We ran HSE06 on Al,Ta-codoped polar orthorhombic HfO₂ (Pca2₁) with 6.25% Al and 6.25% Ta on the cation sites (fully relaxed, one Hf₂₈Al₂Ta₂O₆₄ special quasirandom structure (SQS), single-domain, x_1 along the long axis and x_3 along P, with P referenced to fluorite) (remark: not checked against measurements) and found that its elastic constant C44 is 92 GPa, its elastic constant C55 is 70 GPa and its elastic constant C66 is 118 GPa.
We ran PBEsol on polar orthorhombic (Pca21) HfO₂ with Sn on 6.25% of the cation sites (single-domain (111) epitaxial film at -2% in-plane biaxial strain, single Hf₃₀Sn₂O₆₄ SQS, 1 ∥ long axis, 3 ∥ polarization defined relative to the fluorite phase) (remark: not checked against measurements) and found that its elastic constant C44 is 94 GPa, its elastic constant C55 is 99 GPa and its elastic constant C66 is 141 GPa.
We ran LDA on ferroelectric orthorhombic (Pca2_1) Hf₀.₂₅Zr₀.₇₅O₂ with 4.69% uncompensated oxygen vacancies (per O site) (fully relaxed, one Zr₂₄Hf₈O₆₁ special quasirandom structure (SQS), single-domain, x_1 along the long axis and x_3 along P, with P referenced to fluorite) (remark: not checked against measurements) and found that its elastic constant C44 is 88 GPa, its elastic constant C55 is 96 GPa and its elastic constant C66 is 134 GPa.
We ran PBEsol on charge-compensated Y/Ga co-doped polar orthorhombic Hf₀.₅Zr₀.₅O₂ (Pca2_1) with Y on 3.12% and Ga on 3.12% of cation sites and vacancies on 1.56% of O sites (fully relaxed, one Hf₁₅Zr₁₅YGaO₆₃ special quasirandom structure (SQS), single-domain, x_1 along the long axis and x_3 along P, with P referenced to fluorite) (remark: not checked against measurements) and found that its elastic constant C44 is 75 GPa, its elastic constant C55 is 74 GPa and its elastic constant C66 is 112 GPa.
When In,Nb-codoped polar orthorhombic ZrO₂ (Pca2₁) with 6.25% In and 6.25% Nb on the cation sites (fully relaxed, one Zr₂₈In₂Nb₂O₆₄ special quasirandom structure (SQS), single-domain, x_1 along the long axis and x_3 along P, with P referenced to fluorite) is calculated with r2SCAN (remark: not checked against measurements), the elastic constant C44 is 83 GPa, the elastic constant C55 is 77 GPa and the elastic constant C66 is 115 GPa.
When polar orthorhombic (Pca21) ZrO2 with Mg on 3.12% of the cation sites and Nb on 6.25% of the cation sites (stress-free, one quasi-random Zr29Nb2MgO64 cell, single domain, axis 1 the long one and 3 along the polarization as counted from fluorite) is calculated with LDA (remark: not checked against measurements), the elastic constant C44 is 84 GPa, the elastic constant C55 is 90 GPa and the elastic constant C66 is 125 GPa.
When Pca2₁ Hf₀.₅Zr₀.₅O₂ with 6.25% Y on cation sites, compensated by vacancies on 1.56% of O sites (single-domain (001) epitaxial film at -2% in-plane biaxial strain, single Hf₁₅Zr₁₅Y₂O₆₃ SQS, 1 ∥ long axis, 3 ∥ polarization defined relative to the fluorite phase) is calculated with PBEsol (remark: not checked against measurements), the elastic constant C44 is 83 GPa, the elastic constant C55 is 86 GPa and the elastic constant C66 is 128 GPa.
When Pca2₁ ZrO₂ with 6.25% Sc on cation sites, compensated by vacancies on 1.56% of O sites (single-domain (111) epitaxial film at +3% in-plane biaxial strain, single Zr₃₀Sc₂O₆₃ SQS, 1 ∥ long axis, 3 ∥ polarization defined relative to the fluorite phase) is calculated with r2SCAN (remark: not checked against measurements; the polar phase is strongly distorted), the elastic constant C44 is 58 GPa, the elastic constant C55 is -22 GPa and the elastic constant C66 is 46 GPa.